First-principles data

1. Hf<sub>2</sub>IrRhAs<sub>2</sub> (space group P-4m2): LAK ΔE<sub>mix</sub> vs. F-43m HfRhAs and F-43m HfIrAs 0.389 meV per atom